Crystal & Symmetry & Theory & Spacing between the uppermost valence band and the next one of like spin [eV] & Energy offset to the valence-band maximum of the other spin channel [eV] \\
\hline
BaY(PO4)2 & C2/m & r²SCAN & 0.09 & 0.05 \\
Rb3Ce2NpS6 & C2/m & r2SCAN+rVV10 & 0.00 & 2.18 \\